* amorphous InGaZnO4, O vacancy (charge +1; the missing O was bonded to 1 In, 2 Ga and 1 Zn; nearest metals Ga at 1.8 Å, Zn at 2.1 Å, In at 2.3 Å, Ga at 2.3 Å and Ga at 3.4 Å): r2SCAN meta-GGA (remark: not checked against measurements; a learned potential made the glass; it may ionize in a larger cell; this form is never the stable one in HSE06) standard deviation σ of the entire In, Ga and H hyperfine pattern in ESR 84.9 mT, rms EPR linewidth ΔB$_{rms}$ (whole pattern, In, Ga and H hyperfine structure, top-contributing nucleus left out) 56.8 mT, spin delocalization (participation ratio, fraction of the ~170-atom cell) 0.062